Calculated properties

SevenNet-0 (machine-learned potential) run on La2 O6 Pb1 Zr1 in #155 finished: V/N = 17 Å3/atom
PET-OMat-S (machine-learned potential) run on Co1 Ir2 Nb1 in #123 finished: V/N = 14 Å3/atom